{"compound": "hydrogen-terminated Ge(001)-2×1 surface", "system": "reaction SiHCl3(g) + H* → SiHCl2* + HCl(g) (exchange with a surface group; the two bonds swap partners) at a surface Ge atom, 2.56 nm² surface cell", "method": "r²SCAN+rVV10", "remark": "not checked against measurements", "adsorption energy before reaction, E(adsorbed) − E(separated) [eV]": -0.32, "energy of reaction between isolated reactants and isolated products [eV]": 0.44, "energy of the adsorbed products relative to the separated reactants, before desorption [eV]": 0.23, "desorption energy E_des (gaseous product) [eV]": 0.21}
{"compound": "a single Al adatom on bare α-Al2O3(0001)", "method": "r²SCAN+rVV10", "remark": "this method missed its lab check on metal adatoms", "Ead, free-atom reference (negative for exothermic adsorption) [eV]": -2.888}
{"compound": "amorphous SiO2 terminated with 2.1 OSiMe3 and 2.1 OH per nm²", "system": "C atom (in C2H4O; bonded to 3 H and C) of reacted MeCHO (turned into C3H7O (with CH3 from the slab, on Si)), adsorption density 0.69 nm⁻²", "method": "r²SCAN ΔSCF on r²SCAN+rVV10 geometries", "remark": "not checked against measurements; one small patch, and a learned potential made the glass; the surface is metastable, as it has a lower form; other products may be lower", "core-level C 1s binding-energy shift (relative to C bonded to 3 H and C in gaseous MeCHO) [eV]": -1.71, "initial-state part of the C 1s shift (relative to C bonded to 3 H and C in gaseous MeCHO) [eV]": -0.86, "final-state (screening) part of the C 1s shift (relative to C bonded to 3 H and C in gaseous MeCHO) [eV]": -0.85}
{"compound": "dissociation of SiH3CH3* into SiH2CH3* and H* on the Si-terminated Mo3Si(110) surface precovered with 8.9 Si atoms/nm²", "system": "surface cell area 1.35 nm²", "method": "RPBE//rev-vdW-DF2", "remark": "not checked against measurements", "reaction energy with each species adsorbed separately [eV]": -0.91}